Simulation summary

[r²SCAN+U] Br1 Cr1 Cs2 I4 (I4mm) (remark: the magnetic order is undecided): largest atomic magnetic moment = 2.95 μ_B, saturation magnetization = 0.00 T, energy advantage of parallel spin alignment over the best alternative arrangement = -1 meV per magnetic atom
[r²SCAN+U] Cr1 F8 Sb1 (C2221): largest atomic magnetic moment = 2.38 μ_B, saturation magnetization = 0.00 T, energy advantage of parallel spin alignment over the best alternative arrangement = -22 meV per magnetic atom
[r2SCAN meta-GGA] Fe2 Ni1 O6 Ti1 (R3): largest atomic magnetic moment = 3.82 μ_B, saturation magnetization = 0.93 T, energy advantage of parallel spin alignment over the best alternative arrangement = -106 meV per magnetic atom
[r2SCAN meta-GGA] As5 Li3 Mn6 (Imm2): largest atomic magnetic moment = 3.99 μ_B, saturation magnetization = 0.01 T, unsigned degree of spin polarisation at EF = 17 %, energy advantage of parallel spin alignment over the best alternative arrangement = -354 meV per magnetic atom
[r²SCAN+U] Ag1 F3 Ni1 (C2/m) (remark: the magnetic order is undecided): largest atomic magnetic moment = 1.72 μ_B, saturation magnetization = 0.36 T, energy advantage of parallel spin alignment over the best alternative arrangement = 0.0 meV per magnetic atom
[r²SCAN+rVV10] copper nitrate (Cu(NO3)2) (P21/c): largest atomic magnetic moment = 0.64 μ_B, saturation magnetization = 0.00 T, energy advantage of parallel spin alignment over the best alternative arrangement = -28 meV per magnetic atom
[DFT (PBE)] Li1 Mn1 O4 Sn1 (Imma): largest atomic magnetic moment = 3.18 μ_B, saturation magnetization = 0.00 T, energy advantage of parallel spin alignment over the best alternative arrangement = -68 meV per magnetic atom
[r²SCAN+U] Cu2 Mn3 O8 (R3m): largest atomic magnetic moment = 2.72 μ_B, saturation magnetization = 0.59 T, energy advantage of parallel spin alignment over the best alternative arrangement = 21 meV per magnetic atom